Calculations on aqueous [VOF(OH)2(H2O)]⁻ (trigonal bipyramidal, doublet) with B3LYP-D4/C-PCM with 12 explicit outer waters yield an av. V–F bond distance of 1.912 Å, a d_avg(V=O) of 1.609 Å, a V–O(H) bond length (avg.) of 1.932 Å, a mean bond length ⟨V–O_w⟩ of 2.071 Å, a number of hydrogen bonds accepted from the solute by outer-shell water molecules of 3 and a number of HOH···solute hydrogen bonds from the outer waters of 5.

With rev-vdW-DF2, we obtain for atomic Cl adsorbed on Ni/Si-terminated NiSi(111) precovered with 1.3 iPr-amd per nm² (1.54 nm² cell, iPr-amd: N,N'-diisopropylacetamidinate) (remark: this method missed its lab check on clean surfaces) a chemisorption or physisorption energy (negative if bound) of -3.87 eV.

Calculations on an In atom (bonded to 5 O at 2.06 to 2.26 Å) in amorphous indium-zinc oxide (1:1 In:Zn) (sample 6, generated by quenching, no defect introduced) with r2SCAN with semicore states (remark: such values missed their lab check, which had only other elements; a learned potential made the glass) yield an indium-115 quadrupolar coupling C_Q of 371 MHz.

Calculations on the band of the symmetric C-H stretch of CH3 bonded to Si (3 modes per cell) at the reacting site after the step SiMe3(NMe2) → SiMe3* + NMe2* on bare α-quartz SiO2(0001), closed by siloxane bridges (1.4 nm² cell) with PBEsol (remark: such values missed their lab check in r2SCAN+rVV10; the product may have lower forms) yield an intensity-weighted average harmonic wavenumber of 2953 cm-1.

With r2SCAN+rVV10, we obtain for a neutral Se atom on As's site in clean GaAs (110) (A = 1.35 nm² per surface cell) a ⟨d(Se–host)⟩ for the bonds of Se in the top atomic layer of 2.50 Å, a ⟨d(Se–host)⟩ for Se in atomic layer 2 of 2.54 Å, a ⟨d(Se–host)⟩ for Se in atomic layer 3 of 2.57 Å, a mean Se-host bond length, fourth atomic layer of 2.55 Å and an average bond length between a Se atom in the sixth atomic layer and its host neighbors of 2.55 Å.

With r2SCAN, we obtain for LuCu2 [Imma] (remark: not checked against measurements) a (ρ₀λ)_a, constant mean free path of 8.17 ×10⁻¹⁶ Ω m², a ρ₀λ product along b (constant mean free path approximation) of 14.6 ×10⁻¹⁶ Ω m², a ρ₀λ product along c (constant mean free path approximation) of 15.1 ×10⁻¹⁶ Ω m² and a directionally averaged resistivity–mean free path product, constant-λ approximation of 11.7 ×10⁻¹⁶ Ω m².

Calculations on the gas-phase dissociative ionization e⁻ + Zn(dmp)2 → Zn(dmp)⁺ + dmp + 2 e⁻ (dmp: 3-dimethylaminopropyl) with r2SCAN-D4//ωB97X-D3(BJ) (remark: not checked against measurements) yield a thermochemical threshold at 0 K of 8.82 eV.

Calculations on an anatase-type TiO2–SiO2 superlattice with (001) stacking (repeat unit of 5 then 1 cation planes, zero applied stress, space group I-4m2, ideal anatase parent-cell axes, a ≤ b) with r2SCAN+rVV10 (remark: this method missed its lab check; functionals give different space groups) yield a frequency of the soft mode polarized along a of 269 cm-1, a b-axis soft-mode frequency of 269 cm-1, a soft-mode frequency (E ∥ c) of 396 cm-1, a fractional soft-mode contribution to ε_ion along a of 0.39, a relative contribution of the soft mode to the lattice dielectric constant along b of 0.39 and a ratio of the soft-mode dielectric strength to the ionic permittivity along c of 0.90.

With TASK on r2SCAN geometries, we obtain for As-doped InGaZnO4 (R3m, 11.1% of In sites substituted, 1.4×10²¹ cm⁻³) (crystalline, Ga and Zn in distinct layers, ordered neutral dopants, lattice constants fixed at pristine r2SCAN values, dopant site symmetry m, SOC neglected) (remark: not checked against measurements; another form is close in energy, and other methods may prefer it) a mean energy of the As p level in the conduction band relative to the VBM of 5.67 eV, a bottom of the As p level in the conduction band (above the valence band edge) of 5.42 eV, a top of the arsenic p level in the conduction band, referenced to the valence band top of 5.94 eV, an As p level filling (conduction band) of 0.0 % and a share on As of the As p level in the conduction band of 36 %.

Calculations on Hf on La's site next to interstitial H in hexagonal La2O3 [P-3m1] (charge 0, on the O site with 4 La at 2.37 to 2.45 Å) with r2SCAN yield a QTAIM charge of a single O atom 1.2 Å away from the defect centre of -1.37 e, a QTAIM charge of a single La atom 1.9 Å away from the defect centre of 2.08 e, a QTAIM charge of a single O atom 2.0 Å away from the defect centre of -1.36 e, a mean Bader charge on 2 O atoms at 2.8 Å from the defect centre of -1.38 e, a mean Bader charge on 2 O atoms at 3.1 Å from the defect centre of -1.35 e and a mean Bader charge on 2 La atoms at 3.3 Å from the defect centre of 2.08 e.

Calculations on the etch step (*N)2(*NH)Si(OH) + HF(g) + NH3(g) → (*N)(*NH)SiF(OH) + *NH + NH3(g) (HF breaking the Si-N back bond (to *N), with NH3 as the proton's relay) on β-Si3N4(0001) with OH and NH coverages of 6.0 and 6.0 nm⁻² (simulation cell of 1.50 nm²) with HSE06-D3(BJ)//r2SCAN+rVV10 (remark: r2SCAN+rVV10 missed its lab check on barriers; a higher saddle may lie on the way; the saddle covers only a later part of the step; the surface is metastable, as it has a lower form) yield a TS energy relative to isolated reactants of 0.14 eV.

With RPBE//r2SCAN+rVV10, we obtain for the reaction Al(py)* + pyridine(g) → Al(py)2* (py = pyridine) at a top Al atom (originally bonded to 5 F) on α-AlF3 (11-20) (surface area of 1.39 nm² per cell) (remark: not checked against measurements; a state may be metastable) a reaction energy ΔE for taking up the ligand of -0.04 eV.

With RPBE//r2SCAN+rVV10, we obtain for the reaction O-SnBr3* + H2O → O-SnBr2(OH)* + HBr (co-reactant's ligand exchange; following O-H* + SnBr4 → O-SnBr3* + HBr; the grafted Sn is bonded to one O and one OH of the surface) on wurtzite ZnO(0001) with a bridging hydroxyl coverage of 5.6 OH/nm² (A = 1.08 nm² per surface cell) (remark: not checked against measurements; the polar slab has an unscreened field; the reference surface relaxed to a lower form) a precursor-state adsorption energy before reaction (negative = bound) of -0.68 eV.

With PBEsol, we obtain for Al migration along the fcc Ir Σ11 (113)[1-10] symmetric tilt GB (remark: the same calculation in r2SCAN missed its lab check) a ΔE_seg (reference: most stable solute site in bulk Ir, negative = segregation favored) of -0.23 eV.

With LC-ωPBE-D3(BJ)/SMD//B3LYP-D4 with no outer waters, we obtain for the aqueous conversion of [Cu(C9H6NO)(H2O)4]⁺ (octahedral, doublet, ligand bound by 1 phenolic O and 1 ring N) to [Cu(C9H6NO)(H2O)2]⁺ (square planar, doublet, ligand bound by 1 phenolic O and 1 ring N) (balanced by liquid water; ligand, in any protonation state: 8-hydroxyquinolinate) (remark: not checked against measurements) a standard-state Gibbs free energy change (25 °C) of -3.1 kJ mol⁻¹.

Calculations on a Ga atom (bonded to 5 O; to 4 O without the defect; 3.60 Å from the defect) at an O vacancy holding one H (charge -1; as H on metal; the missing O was bonded to 3 In and 1 Ga; nearest metals Ga at 1.5 Å, In at 2.4 Å, In at 2.4 Å, In at 2.5 Å and Ga at 3.6 Å) in amorphous indium-gallium oxide (1:1 In:Ga) with r2SCAN (remark: not checked against measurements; a learned potential made the glass; it may ionize in a larger cell; metals trap two of the electrons, and in HSE06 such forms are almost never as stable as charge +1; without the cell's charged background, about 0.2 eV higher per unit of positive charge; with the core hole its sign may differ) yield an initial-state Ga 1s core-level binding energy shift relative to the Ga average in the defect-free film of 0.11 eV and a Ga 1s BE shift (initial state only, same atom, defective minus pristine) of -0.36 eV.

With r2SCAN molecular dynamics, we obtain for one impact of a neutral 50 eV Ar atom on Si(111) with one CH3 on each top-layer Si atom (normal incidence, trajectory passing 1.03 Å from a H atom 2.3 Å above the top and 1.30 Å from a H atom 2.3 Å above the top, slab at 0 K, depth measured down from the host's highest atom, negative above it) (remark: one trajectory, not a mean) an increase in potential energy at t = 27.5 fs of 5.33 eV, an increase in potential energy at t = 32.2 fs of 9.30 eV, an increase in potential energy at t = 54.1 fs of 16.47 eV, an increase in potential energy at t = 62.1 fs of 28.33 eV, an increase in potential energy at t = 88.6 fs of 20.72 eV and an increase in potential energy at t = 187.4 fs of 27.72 eV.

With r2SCAN+rVV10//rev-vdW-DF2, we obtain for the reaction Ru(cymene)(chd)* + O* → Ru(cyclo[C(C(CH3)2)CHCHC(CH3)CHCH])(chd)* + OH* on Ru(0001) precovered with 5.0 O per nm² (1.59 nm² cell, chd: 1,3-cyclohexadiene, cymene: p-cymene) (remark: the same calculation in rev-vdW-DF2 missed its lab check on clean surfaces' barriers) an activation energy relative to the separately adsorbed reactants of 1.69 eV.

Calculations on the reaction Cu(hfac)(vtms)* → Cu(hfac)* + vtms* on Al/Cu-terminated θ-CuAl2(101) (hfac: hexafluoroacetylacetonate, vtms: vinyltrimethylsilane, SiC5H12) with r2SCAN+rVV10//rev-vdW-DF2 (remark: this method puts whole depositions too far uphill) yield a reaction energy relative to isolated adsorbed species, without coadsorbate interactions of -1.03 eV.

With transition-state theory on rev-vdW-DF2//r2SCAN+rVV10, we obtain for the reaction PH2C(CH3)3(g) → PHC(CH3)3* + H* (dissociative adsorption) at neighbouring atoms of two dimers in one row (bare Ge and bare Ge) on 2×1 reconstruction of the clean Ge(001) surface (A = 2.56 nm² per surface cell) (remark: r2SCAN+rVV10 missed its lab check on barriers) a log k (base 10, s⁻¹) referenced to the adsorbed state, T = 300 °C of 6.5, a log k (base 10, s⁻¹) referenced to the adsorbed state, T = 400 °C of 7.4 and a log k (base 10, s⁻¹) referenced to the adsorbed state, T = 500 °C of 8.2.

With r2SCAN with semicore states, we obtain for an O atom (bonded to 4 In at 2.13 to 2.23 Å) in amorphous In2O3 (defect-free, quenched sample 7) (remark: such values missed their lab check; a learned potential made the glass) a nuclear quadrupole coupling constant C_Q of ¹⁷O of 1.20 MHz.

With transition-state theory with Eckart tunneling on ωB97M-V//ωB97X-D3(BJ), we obtain for the gas-phase ligand-exchange reaction SiH3N(CH3)2 + SiF4 → SiH2FN(CH3)2 + SiHF3 (remark: not checked against measurements) a log₁₀ of the rate coefficient in cm³ molecule⁻¹ s⁻¹ at 100 °C in the high-pressure limit of -32.9, a log₁₀ of the rate coefficient in cm³ molecule⁻¹ s⁻¹ at 200 °C in the high-pressure limit of -29.0, a log₁₀ of the rate coefficient in cm³ molecule⁻¹ s⁻¹ at 300 °C in the high-pressure limit of -26.5 and a log₁₀ of the rate coefficient in cm³ molecule⁻¹ s⁻¹ at 400 °C in the high-pressure limit of -24.7.

With LAK on r2SCAN geometries, we obtain for an In atom (neighbours O at 2.07, 2.13, 2.15, 2.16 and 2.36 Å; nearest metal Zn at 3.03 Å; 4.94 Å from the defect) at an O vacancy (charge +1; the missing O was bonded to 4 Zn; nearest metals Zn at 1.8 Å, Zn at 2.1 Å, Zn at 3.1 Å, Zn at 3.2 Å and In at 3.4 Å) in amorphous In-Ga-Zn-O (In:Ga:Zn = 1:1:4) (remark: not checked against measurements; a learned potential made the glass; it may ionize in a larger cell; the isotropic part lacks core polarization; this form is never the stable one in HSE06) a ¹¹⁵In Fermi contact hyperfine coupling of 88.0 MHz, a smallest-magnitude eigenvalue of the In-115 hyperfine matrix of 86.0 MHz, a middle eigenvalue of the In-115 hyperfine matrix (ordered by magnitude) of 86.0 MHz and a ¹¹⁵In A-tensor principal value (largest by absolute value) of 90.0 MHz.

Calculations on the surface reaction (CH3)3CNH2(a) → (CH3)3CNH(a) + H(a) on the Al termination of Al3Ta(110) in the presence of 17.2 preadsorbed Al atoms per nm² (in-plane cell area 1.4 nm²) with rev-vdW-DF2 (remark: this method missed its lab check on clean surfaces' barriers) yield a forward barrier E_a,fwd, referenced to the adsorbed reactant of 1.15 eV, an E_a,rev (from separately adsorbed products) of 1.56 eV, an apparent activation barrier, referenced to the gas-phase reactant of 0.16 eV and a coverage-induced shift of the transition-state energy from its clean-surface value, both relative to the gas phase of 0.14 eV.

With r2SCAN, we obtain for Al on Y's site next to N on O's site in cubic Y2O3 [Ia-3] (charge +4, C1 symmetry, local vibrational mode: the 5th highest of 6, mainly a stretch of O-Al) (remark: its lab check passed, but had no case like this) a vibrational frequency in the harmonic approximation of 719 cm-1.

With r2SCAN ΔSCF on r2SCAN+rVV10 geometries, we obtain for an O atom (bonded to C, and to Mo of the surface; one of 2 alike) of intact adsorbed dicobalt hexacarbonyl tert-butylacetylene on pristine Mo(110) (adsorption density 0.65 nm⁻²) (remark: not checked against measurements; partly dissociated, with a bond stretched by over 18%) a ΔE_B(O 1s) + Φ(adsorbate-free surface), relative to gaseous Co2(CO)6(HC≡CtBu), O bonded to C of -4.18 eV, an initial-state part of the O 1s shift (relative to O bonded to C in gaseous CCTBA, after adding the adsorbate-free surface's work function) of -1.11 eV and a final-state (screening) part of the O 1s shift (relative to O bonded to C in gaseous CCTBA, after adding the adsorbate-free surface's work function) of -3.07 eV.

Calculations on Mg on Hf's site next to Ti on Hf's site in monoclinic HfO2 [P21/c] (charge -1, spin 1/2, about C1 symmetry, nucleus: O with 3 Hf at 2.03 to 2.16 Å, 2.9 Å from the atom with the most spin) with HSE06 (remark: this charge is never the stable one) yield a ¹⁷O A_iso of -4.15 MHz, an axial component of the ¹⁷O hyperfine tensor, (A∥ − A_iso)/2 of -4.59 MHz, an electric quadrupole interaction constant eQV_zz/h of O-17 of -0.97 MHz, a η_EFG of 0.60, a net spin within the atom's Voronoi cell of 0.025 electrons and an atomic s spin population ρ_s (PAW sphere) of 0.001 electrons.

With binary-encounter-Bethe (BEB) theory on G0W0 levels//ωB97X-D3(BJ), we obtain for gaseous AlHI (name: hydridoiodoaluminium) (remark: not checked against measurements) a ⟨σ_ion v⟩ for Maxwellian electrons at kT_e = 2 eV of 7.1e-16 m³/s, a ⟨σ_ion v⟩ for Maxwellian electrons at kT_e = 3 eV of 4.6e-15 m³/s, a ⟨σ_ion v⟩ for Maxwellian electrons at kT_e = 5 eV of 2.4e-14 m³/s and a ⟨σ_ion v⟩ for Maxwellian electrons at kT_e = 10 eV of 9.6e-14 m³/s.

Calculations on an H atom (of a hydroxyl; nearest O at 0.986 and 1.74 Å; its O has Zn at 1.99 Å (which has 4 O), Zn at 2.03 Å (4 O), Zn at 2.12 Å (6 O)) at interstitial H (charge +1; as a hydroxyl; nearest metals Zn at 2.3 Å, Zn at 2.4 Å, In at 2.5 Å, Zn at 2.5 Å and Zn at 2.6 Å) in amorphous indium-zinc oxide (1:2 In:Zn) with HSE06 on r2SCAN geometries (remark: such values missed their lab check, which had only other elements; a learned potential made the glass) yield a ²H NMR quadrupolar coupling parameter C_Q of 0.224 MHz and a quadrupolar asymmetry of 0.05.

Calculations on a free-standing (010) film of 2 cation layers cut from polar orthorhombic (Pca21) ZrO2 (polar axis c, with 2 × (O replaced by 2 F) on each face per 27 Å² cell) with HSE06 on r2SCAN+rVV10 geometries (remark: not checked against measurements; it may have no barrier to the lower form; only metastable) yield an E_surf (mean of both faces, relative to the crystal and free HF and H2O at 0 K) of -0.9 J/m2 and a ΔE vs. bulk m-phase (P21/c) and free HF and H2O at 0 K of -708.8 meV per cation.

With r2SCAN-D4/SMD//B3LYP-D4, we obtain for the aqueous oxidation of the Ge-Ge bond of GeH2-Ge on an edge of a ten-atom cage cut from germanium and capped with H, as on a (100) face (a cluster model of germanium) by H2O2 (single-step oxidation in 1 M etchant, 3 extra water molecules treated explicitly) (remark: this method missed its lab check; B3LYP-D4 and ωB97M-V disagree, so the saddle may be misplaced; ωB97M-V's barriers for Ge and SiGe are far above those from measured etch rates) a Gibbs free energy barrier at 25 °C (largest rise from the reactants or any preceding minimum) of 104.7 kJ mol⁻¹ and a base-10 logarithm of the per-bond Eyring rate in s⁻¹ at 25 °C and an etchant concentration of 1 mol L⁻¹ of -5.5.

Calculations on the reaction WCl6* + H* → WCl5* + HCl* on Si-terminated tetragonal WSi2(112) precovered with 7.2 H per nm² (1.24 nm² cell) with optB88-vdW//rev-vdW-DF2 (remark: the same calculation in rev-vdW-DF2 missed its lab check on clean surfaces' barriers; the layer rearranges into a higher form than its reference, and a lower one may exist; a ligand has nearly left the adsorbed molecule) yield an activation energy relative to the separately adsorbed reactants of 2.08 eV.